Computed values

* subsurface S_i beneath Si/Ti-terminated Ti5Si3(0001), most stable subsurface site within 2.15 Å of the surface, 2.1 S per nm²: rev-vdW-DF2 lowest of the three S normal-mode frequencies in a rigid host 342 cm^-1, S vibrational frequency (second highest of three modes, frozen lattice) 372 cm^-1, S vibrational frequency (highest of three modes, frozen lattice) 376 cm^-1